DFT results

Ca2NCl [P-3m1], (11-20) surface plane, 7.2 Å film by HSE06@PBE -> ionization energy 3.3 eV
Ge4Si [C2/m], (100) surface plane, 5.7 Å film, hydrogen-capped by PBEsol -> ionization energy 4.9 eV
CuPt-ordered In2AsSb, (11-20) surface plane, 4.5 Å film by PBE -> ionization energy 4.8 eV
Cd3ZnTe4 [Cm], (010) surface, 6.8 Å film by r2SCAN -> ionization energy 5.7 eV
MgHf2O5 [Cmcm], (001) surface plane, 10.4 Å film by r2SCAN -> ionization energy 5.6 eV
In3PAs2 [C2], (100) surface, 18.9 Å film by SCAN -> ionization energy 5.1 eV
SnSiGe2 [R3m], (11-20) surface, 8.2 Å film, hydrogen-capped by PBEsol -> ionization energy 4.5 eV
BeZn2S2Se [Imm2], (010) surface plane, 11.1 Å film by PBE0@PBE -> ionization energy 6.9 eV